crystal  space group  system  functional  remark  result
Nb2WCN2  Amm2  +3% shear strain between [010] and [001]  PET-OMat-S (machine-learned potential)  without LO-TO splitting  highest Γ-point phonon frequency 637 cm^-1
LuZnPO  R3̄m  -2.4% uniaxial strain along [1-100], other dimensions held  DFT (PBEsol)  doubtful  static dielectric constant ε0 18.0